First-principles data

Nb5CuSr2O10 (Pma2); DFT-r2SCAN; net spin moment: 0.00 Bohr magnetons per atom
2H-GaS; r²SCAN+rVV10; net spin moment: 0.00 Bohr magnetons per atom
beta-FeB (Pnma); DFT-r2SCAN; net spin moment: 0.00 Bohr magnetons per atom [experiment: saturation moment per atom 0.56 μB (FeB type, bulk magnetic measurements)]
BiAsO3 (P21/m); r²SCAN+D4; net spin moment: 0.00 Bohr magnetons per atom
GaNbO4 (C2/m); r²SCAN+rVV10; net spin moment: 0.00 Bohr magnetons per atom
TaBiOF6 (Aem2); r²SCANh; net spin moment: 0.00 Bohr magnetons per atom
KNa2CaFe2P3O12 (C2/c); r²SCAN+U; net spin moment: 0.00 Bohr magnetons per atom
Li4ON2 (Imm2); DFT-PBEsol; net spin moment: 0.00 Bohr magnetons per atom
KBC5 (P-6m2); DFT-HSE06; net spin moment: 0.00 Bohr magnetons per atom
Be6SiO8 (Pnma); DFT-r2SCAN; net spin moment: 0.00 Bohr magnetons per atom
InMgSe2 (P4/mmm); DFT-r2SCAN; net spin moment: 0.00 Bohr magnetons per atom
VNaO3 (Cc); DFT-r2SCAN; net spin moment: 0.00 Bohr magnetons per atom
Ta4CaBaNa2O12 (Immm); DFT-PBEsol; net spin moment: 0.00 Bohr magnetons per atom
AlNi2Li (Fm-3m); r²SCAN+rVV10; net spin moment: 0.08 Bohr magnetons per atom
HgCu2SiS4 (I-42m); DFT-HSE06; net spin moment: 0.00 Bohr magnetons per atom
CaSrSb2S4F2 (P21); r²SCAN+rVV10; net spin moment: 0.00 Bohr magnetons per atom